Crystal; Space group; System; Functional; Remark; Result
anatase-type TiO2 with 2 substitutional W and 1 vacancy, all on the Ti sublattice, per 8-formula-unit cell; -; most stable arrangement identified, P2 cell fully relaxed at 0 GPa, ideal anatase axis convention with a ≤ b; PBEsol on r²SCAN+rVV10 geometries; not checked against measurements; "⟨Z*_aa⟩ of W 7.52 e; mean W BEC along b 7.52 e; mean W Born charge Z* parallel to the c axis 6.55 e; ⟨Z*_aa⟩ of Ti 6.07 e; mean Ti BEC along b 6.07 e; mean Ti Born charge Z* parallel to the c axis 5.31 e"
cassiterite (SnO2); -; sodium incorporated on the tin sublattice, -3 charge state, 1 × 10²⁰ defects per cm³, excluding scattering by free carriers, isotropic average; PBEsol (partly with r²SCAN force constants) + T-matrix and Boltzmann transport; "the same calculation in r2SCAN missed its lab check on dopants that give free carriers; the defect's scattering is probably a little low; the change in the bonds probably reaches beyond the atoms calculated"; lattice thermal conductivity κ_L at 300 K including only the force-constant perturbation of the defect 25.1 W/(m K)
gas-phase dissociation ZnMe(tBu)⁻ → Zn(tBu) + CH3⁻; -; -; ωB97M-V//ωB97X-D3(BJ); "not checked against measurements; more diffuse functions might bind the anion more; the ion is at best metastable"; dissociation energy D_0 2.53 eV
gas-phase dissociative electron attachment e⁻ + MoOCl(NEt2) → MoCl(NEt2)⁻ + O; -; -; B2GP-PLYP-D3(BJ)//ωB97X-D3(BJ); "not checked against measurements; a ground state's spin is unsure"; 0 K thermochemical threshold energy 5.75 eV
amorphous phase of In-Ga-Zn-O with 3:2:1 cation stoichiometry; -; "In atom (bonded to 5 O and 1 H; to 6 O without the defect; 2.29 Å from the defect) at an O vacancy holding one H (charge -1; as H on metal; the missing O was bonded to 3 In and 1 Ga; nearest metals Ga at 2.0 Å, In at 2.3 Å, In at 2.3 Å, In at 2.8 Å and Zn at 3.5 Å)"; r²SCAN; "such values missed their lab check, which had only other elements; a learned potential made the glass; it may ionize in a larger cell; metals trap two of the electrons, and in HSE06 such forms are almost never as stable as charge +1; includes a lasting rearrangement of the glass"; "¹¹⁵In nuclear quadrupole coupling constant (C_Q) 190 MHz; EFG asymmetry parameter η 0.80"
amorphous Si2N2O with 1.7 NH2, 3.4 OH and 3.4 NH per nm²; -; reaction N-H* + HfCl4 → N-HfCl3* + HCl, 1.18 nm² cell; r²SCAN+rVV10; "its edge-sharing tetrahedra may be unusually reactive; one patch of a glass that a learned potential made; the slab has a lower form"; d(Hf–N) of the new bond in the product 2.01 Å
clean (10-10) surface of AlN; -; "C atom (in C3H9Si; bonded to 3 H and Si, and to Al of the surface) of the adsorbed product of the step SiMe3(NMe2) → SiMe3* + NMe2*, surface coverage 1.08 nm⁻²"; HSE06 ΔSCF on r²SCAN+rVV10 geometries; "not checked against measurements; the product may have lower forms"; C 1s core-level shift relative to C bonded to 3 H and one Si in gas-phase SiMe3(NMe2) -0.02 eV
freestanding (001)-oriented monoclinic HfO2 (P21/c) thin film with a thickness of 6 cation layers; -; adsorbate density 1 HCl/26 Å² on each face; HSE06 on r²SCAN+rVV10 geometries; "not checked against measurements; sensitive to the arrangement of H"; "absolute vacuum-level difference between the two surfaces 0.00 eV; ΔIP vs. bare film (bulk VBM reference, mean of both surfaces) 0.15 eV"
gaseous MoH2F4; -; name: tetrafluorodihydridomolybdenum; binary-encounter-Bethe (BEB) theory on Hartree-Fock orbitals with an ωB97M-V threshold; "not checked against measurements; Hartree-Fock's electronic state may differ from DFT's"; "electron collisional ionisation rate coefficient in a Maxwellian plasma with kT_e = 2 eV 2.7e-17 m³/s; electron collisional ionisation rate coefficient in a Maxwellian plasma with kT_e = 3 eV 3.6e-16 m³/s; electron collisional ionisation rate coefficient in a Maxwellian plasma with kT_e = 5 eV 3.9e-15 m³/s; electron collisional ionisation rate coefficient in a Maxwellian plasma with kT_e = 10 eV 3.2e-14 m³/s"
Al segregated at the Σ3 (112)[1-10] symmetric tilt grain boundary in fcc Cu; -; Γ = 1/0.63 atoms/nm²; r²SCAN; not checked against measurements; E_seg^FS (substitutional site in bulk Cu → most stable site on either fracture surface, negative = bound) -0.17 eV
MoO2Br on Mo(111); -; -; detailed balance with unit sticking on rev-vdW-DF2; this method missed its lab check on binding energies; "log10 of the desorption rate constant in s⁻¹ at 200 °C -54.7; log10 of the desorption rate constant in s⁻¹ at 300 °C -41.8; log10 of the desorption rate constant in s⁻¹ at 400 °C -32.8"
an isolated pair of neutral Tc and Te atoms; -; lowest electronic state found, head-on collision, by centre-of-mass energy; scalar-relativistic r²SCAN; not checked against measurements; "distance of closest approach r_0 at E = 300 eV 0.964 Å; distance of closest approach r_0 at E = 1000 eV 0.709 Å; distance of closest approach r_0 at E = 3000 eV 0.510 Å"
α-cristobalite SiO2(101) with 4.9 Cl per nm²; -; etch step (*O)3SiCl + HF(g) + NH3(g) → (*O)3SiF + HCl(g) + NH3(g) (HF replacing Cl, with NH3 as the proton's relay), 1.63 nm² cell; transition-state theory on HSE06-D3(BJ)//r²SCAN+rVV10 with a ωB97M-V cluster correction; "r2SCAN+rVV10 missed its lab check on barriers; the products lie above the transition state"; "log₁₀ of the surface reaction rate constant k (s⁻¹) from the adsorbed state at 25 °C 5.6; log₁₀ of the surface reaction rate constant k (s⁻¹) from the adsorbed state at 250 °C 7.8; log₁₀ of the surface reaction rate constant k (s⁻¹) from the adsorbed state at 600 °C 8.9"
gas-phase reaction C6H5NH2 + SiF(OSiH3)3 → HF + Si(OSiH3)3(NHC6H5); -; "second reactant: a molecular model of a fluoride; surface modeled: silica"; PBE0-D3(BJ)//ωB97X-D3(BJ); not checked against measurements; ΔH of reaction at 298 K 69.0 kJ/mol
amorphous phase of In-Ga-Zn-O with 4:2:3 cation stoichiometry; -; "O atom (bonded to 2 In and 1 Zn; 3.39 Å from the defect) at interstitial H (charge -1; as H on metal; nearest metals In at 2.0 Å, In at 2.0 Å, In at 2.3 Å, Zn at 3.0 Å and Zn at 3.0 Å)"; r²SCAN; "such values missed their lab check; a learned potential made the glass; usually not the lowest form at this charge; includes a lasting rearrangement of the glass"; "¹⁷O quadrupole coupling C_Q (eQV_zz/h) 5.77 MHz; EFG asymmetry parameter η 0.34"
NiSi (nickel silicide); Pnma, No. 62; unsupported 1.34-nm-thick nanosheet with (010) faces, made, [100] transport, 8 ML slab, 300 K; RPBE on rescaled r²SCAN geometries; not checked against measurements; "ballistic Landauer conductance per width 10.3 G₀/nm; conductance per unit cross-section in the ballistic limit 0.587 ×10¹⁵ S/m²; ballistic conductance per area normalized to the bulk value 0.920; fraction of bulk conductivity at the same constant scattering time 0.634"